According to DFT (PBEsol), CsUO3Br in P21/m has an ε_∞ (isotropic average) of 3.858 and a static refractive index n(0) averaged over directions of 1.964.